r²SCAN+rVV10 predicts that Ca/Zr co-substituted wurtzite AlN with cation-site fractions of 8.33% Ca and 8.33% Zr ((0001) layer, -3% biaxial strain, one quasi-random Al40Ca4Zr4N48 structure, lowest polarization-inversion path found with no constraint on the path, 48 formula units) (remark: not checked against measurements) has a switching barrier of 78.1 meV per formula unit.